formula  space group  system  method  remark  result
La dopant on the Hf site at the 180° (010) domain wall in orthorhombic Pca2_1 Hf0.5Zr0.5O2  -  tetragonal pattern not reversed, polar layers in register, cations ordered plane by plane alternating along c, biaxially strained -2% across the polar axis, charge -1, defect at (0, 0, 0) of the non-polar parent's unit cell, 53 Å² of wall per defect, wall moves with O kept in its cation tetrahedron  LDA on r2SCAN+rVV10 geometries  not checked against measurements; the wall slides freely from some places; uncorrected for its images' field, which can attract the wall  overall activation energy for the domain wall to cross the defect, easier direction 0.648 eV; ΔE_barrier for the DW to pass the defect, overall, harder direction 0.687 eV
Si0.5Ge0.5(100)-(2×1) with one H per dimer atom plus 19.6 additional O per nm²  -  recoil ejection of SiO from the surface, kick along the outward normal to the group SiO as a whole with ligands that it shared with its neighbours, which has 2 Si-O, 1 Si-Ge and 1 O-Si bonds to the surface and whose Si lies 4.75 Å below the highest atom, 1.22 nm² cell at 0 K, one trajectory after a recoil of 16.37 eV  r2SCAN molecular dynamics  may be off, as the trajectory didn't conserve energy well  upward displacement of the SiO after 121.59 fs 3.52 Å; upward displacement of the SiO after 154.59 fs 4.01 Å; upward displacement of the SiO after 192.09 fs 4.52 Å; upward displacement of the SiO after 229.59 fs 5.02 Å; upward displacement of the SiO after 265.59 fs 5.51 Å
wurtzite AlN  P6_3mc  complex of Ga at the Al position and B at the Al position (GaAl–BAl), charge +1, spin 1/2, about C1 symmetry, nucleus: Al with 4 N at 1.87 to 1.90 Å, 1.9 Å from the atom with the most spin  DD-PBE0 on HSE06 geometries  the isotropic part lacks core polarization  isotropic ²⁷Al HFCC -24.4 MHz; ²⁷Al anisotropic hyperfine constant b (A∥ = a + 2b) 1.39 MHz
reaction Ni(cyclo[CCHCHCHCH])(NO)* → Ni(NO)* + cyclo[CCHCHCHCH]* on Ni/Si-terminated NiSi(010) (axes b < a < c)  -  -  harmonic transition-state theory on optB88-vdW//rev-vdW-DF2  the same calculation in rev-vdW-DF2 missed its lab check on barriers; an adsorbate's ring lies on the surface, and has nearly left its metal  log10 of the forward rate constant in s⁻¹ at 200 °C 11.3; log10 of the forward rate constant in s⁻¹ at 300 °C 11.5; log10 of the forward rate constant in s⁻¹ at 400 °C 11.7
otherwise H-covered 2×1 surface of 3C-SiC(001)  -  reaction N2(g) → N2* (addition to dangling bonds; one N atom bonds to each site) at the two atoms of one dimer (bare Si and bare Si), slab model with a 1.52 nm² lateral cell  r2SCAN+rVV10  one of the step's bonds has already formed  ZPE correction to the adsorption energy of the unreacted adsorbed state 0.06 eV
Al substituting for Ni at the coincidence interface of Si-terminated NiSi2(111) with Ti-terminated TiN(111)  -  one solute atom per 0.88 nm², matched at 7:12 surface cells, rotated by 10.9°, TiN strained by -2.8% and -2.8%  RPBE  the same calculation in r2SCAN missed its lab check; an idealized interface, with no sites tried inside the TiN; the conductor would break within itself first  free-surface minus interface segregation energy per solute atom (Rice-Wang, negative = embrittling), with the solute on the NiSi2 fracture surface 0.41 eV
ordered Ga0.25Al0.75P  P-43m  Pt at the Al position (PtAl), alloy with ordered site occupancies  r2SCAN with HSE06 band edges  -  E_ZPL (hole capture, initial charge -1) 1.28 eV; reorganisation energy λ for hole capture by a centre of charge -1 0.20 eV; average phonon energy for hole capture in charge state -1 33 meV; lower bound to the Huang-Rhys S factor for hole capture at a centre in charge state -1 6.0; classical barrier ΔEb for non-radiative hole capture in the -1 charge state 1.47 eV; luminescence band width at 300 K for capture of a hole by the defect with charge -1 0.25 eV
amorphous oxide with a metal composition of In:Ga:Zn = 5:1:6  -  O atom (bonded to 2 In and 1 Zn; 2.63 Å from the defect) at interstitial H (charge -1; as a hydroxyl; nearest metals Zn at 2.5 Å, Zn at 2.6 Å, Ga at 2.7 Å, In at 2.7 Å and In at 2.8 Å)  HSE06 on r2SCAN geometries  such values missed their lab check; a learned potential made the glass; it may ionize in a larger cell; metals trap two of the electrons, and in HSE06 such forms are almost never as stable as charge +1; includes a lasting rearrangement of the glass  oxygen-17 quadrupolar coupling C_Q 4.94 MHz
the reaction Rh(EtCp)(CO)2* → Rh(CO)2* + (EtCp)* on Rh(111) precovered with 7.6 CO per nm²  -  1.57 nm² cell  rev-vdW-DF2  this method missed its lab check on clean surfaces' barriers; any barrier to entering the layer is left out; only an estimate, as no saddle converged  apparent activation barrier, referenced to the gas-phase reactant 0.03 eV
amorphous In-Ga oxide (In:Ga = 1:2)  -  O atom (bonded to 1 In and 2 Ga; 3.16 Å from the defect) at an O vacancy (charge 0; the missing O was bonded to 2 In and 1 Ga; nearest metals Ga at 1.4 Å, In at 2.1 Å, In at 2.5 Å, Ga at 2.9 Å and Ga at 3.3 Å)  r2SCAN  such values missed their lab check; a learned potential made the glass  oxygen-17 quadrupolar coupling C_Q 5.77 MHz; EFG tensor asymmetry 0.73
amorphous gallium zinc oxide with an atomic Ga:Zn ratio of 1:5  -  Zn atom (bonded to 4 O; to 5 O without the defect; 3.22 Å from the defect) at an O vacancy holding two H (charge 0; as two H on metals; the missing O was bonded to 4 Zn; nearest metals Zn at 1.6 Å, Zn at 2.1 Å, Zn at 2.1 Å, Zn at 2.7 Å and Zn at 3.5 Å)  r2SCAN  such values missed their lab check; a learned potential made the glass; includes a lasting rearrangement of the glass  C_Q (e²qQ/h) of ⁶⁷Zn -31.6 MHz; EFG tensor asymmetry 0.89
Ge-Ge bond scission of the Ge model cluster GeH(OH)2-GeH3 by H3O⁺-mediated acid hydrolysis in water  -  explicit solvation by 3 further H2O, 1 mol dm⁻³ etchant, associative mechanism as an alternative to the lowest route found  PBE0-D3(BJ)/SMD//B3LYP-D4  this method missed its lab check; probably too high, as the hydronium must stay beside the bond; ωB97M-V's barriers for Ge and SiGe are far above those from measured etch rates  largest free energy barrier at 25 °C measured from the reactants or any preceding minimum 187.6 kJ/mol
gaseous Hf(C2H5)2Cl2  -  -  ωB97X-D3(BJ)  -  permanent electric dipole moment (μ) 1.97 D
CoSi2  Fm-3m  Y diffusion via vacancies, substitutional on the Co site, paired with a Co vacancy, chemical potentials limited by the elemental phases or spontaneous vacancy formation, competing compounds neglected  PBEsol on r2SCAN geometries  the same calculation in r2SCAN missed its lab check; diffusion in real samples may be far faster  Co-rich activation energy for diffusion via equilibrium vacancies 3.48 eV; Si-rich activation energy for diffusion via equilibrium vacancies 1.74 eV
vacancy on the Ga site near the interface of SiO2 on both polar surfaces of GaN  -  3.9 Å deep in GaN from interface 2, the N-polar (000-1) face of GaN in contact with SiO2, 4-fold N coordinated  HSE06  one site in one model; this method missed its lab check  Fermi-contact term A_iso for N-14, atom of highest spin density, q = -2 36.2 MHz
O vacancy near the interface of SiO2 on relaxed Si0.25Ge0.75(001)  -  5.6 Å deep in the a-SiO2 layer measured from interface 2, bonded to 2 Si  TASK  one site in one model; shallow levels aren't counted  q (E_VBM ≤ EF ≤ E_CBM, Si0.25Ge0.75) 0.00 e
alpha-Bi2Se3  -  S at the Se position (SSe), Wyckoff 3a site with 6 Bi neighbours, mean distance 3.07 Å, chemical potentials set to the elemental phases  HSE06  not checked against measurements  formation energy ΔEf with the Fermi level at the center of the bandgap 0.07 eV; stable charge state q at midgap EF 0.00 e; charge-state 0 formation energy (EF at the VB maximum) 0.07 eV
ZrN  Fm-3m  Be diffusion via vacancies, N-site substitutional–vacancy pair, vacancy also on the N site  RPBE on r2SCAN geometries  the same calculation in r2SCAN missed its lab check  activation energy of diffusion at a fixed vacancy concentration 3.03 eV
heavily doped InSb (F-43m) with 1.56% substitution of In by Be ([Be] = 2.3×10²⁰ cm⁻³)  -  ordered neutral dopants, r2SCAN+rVV10 lattice parameters of the pristine host, spin-orbit coupling neglected  TASK on r2SCAN geometries  not checked against measurements  valence-band shift ΔEv relative to the undoped crystal, aligned at the host cores 0.017 eV; unfolded spectral weight of the valence band maximum 99 %; Be contribution to the valence band maximum 0.1 %; ΔEC on doping (host-core aligned) 0.032 eV; remaining spectral weight at the bottom of the conduction band 100 %; Be contribution to the conduction band minimum 0.5 %
low-cristobalite SiO2(101) carrying 4.9 single (Q³) SiOH groups per 100 Å²  -  reaction Si-O-H* + AlMe3 → Si-O-AlMe2* + CH4 (next cycle's ligand exchange; following O-H* + SiCl4 → O-SiCl3* + HCl and then O-SiCl3* + H2O → O-SiCl2(OH)* + HCl and then O-SiCl2(OH)* + H2O → O-SiCl(OH)2* + HCl and then O-SiCl(OH)2* + H2O → O-Si(OH)3* + HCl; the grafted Si is bonded to one O of the surface), simulation box cross-sectional area: 1.63 nm2  transition-state theory on rev-vdW-DF2//r2SCAN+rVV10  r2SCAN+rVV10 missed its lab check on barriers  log10 k for the surface reaction of the adsorbed reactant (k in s⁻¹, 100 °C) 7.8; log10 k for the surface reaction of the adsorbed reactant (k in s⁻¹, 200 °C) 8.9; log10 k for the surface reaction of the adsorbed reactant (k in s⁻¹, 300 °C) 9.7; log10 k for the surface reaction of the adsorbed reactant (k in s⁻¹, 400 °C) 10.2
product complex (PC) for AlHF2 + H2 → AlH2F + HF (protolysis, gas phase)  -  2S+1 = 1  ωB97X-D3(BJ)  -  Al-F internuclear distance for the bond broken in going from reactants to products 2.07 Å; bond order (Mayer) of the Al–F bond broken on going from reactants to products 0.34; internuclear distance R(H-H) of the bond that undergoes scission 3.19 Å; MBO(H–H), bond broken by the reaction 0.00; distance between the Al and H atoms that become bonded in the reaction 1.58 Å; Al-H Mayer bond order (bond formed by the reaction) 0.96
clean Ir(111) surface  -  C atom (bonded to H, 2 C and Ru; C-C 1.50 Å, C-Ru 2.16 Å) of intact adsorbed RuCp2, surface concentration Γ = 0.98 nm⁻²  r2SCAN+rVV10  partly dissociated, with a bond stretched by over 18%; at best metastable, as a reacted form is lower  d_C-H 1.10 Å; height relative to the topmost heavy atom of the surface before adsorption 2.7 Å
an O vacancy near the interface of orthorhombic Hf0.5Zr0.5O2(100) on amorphous Al2O3  -  5.9 Å into the orthorhombic Hf0.5Zr0.5O2 from interface 1, total charge 0, reaction: among the atoms of the O vacancy + H2, a step that breaks Zr-H and Hf-H and forms Hf-H  r2SCAN+rVV10  one path at one site in one model; the start was held apart, and is no minimum; not checked against measurements  energy of the final state relative to the initial state -0.84 eV
VSi2  P6_222  S hopping between interstitial positions, pathway passes through substitutional S on the Si site, with the Si atom kicked out  r2SCAN+rVV10 on rescaled r2SCAN geometries  not checked against measurements; an unconverged hop may be higher; reaching this path from the most stable site may cost more  classical energy barrier to three-dimensional migration (no ZPE) 0.92 eV; activation energy for three-dimensional migration including r2SCAN zero-point energy 0.92 eV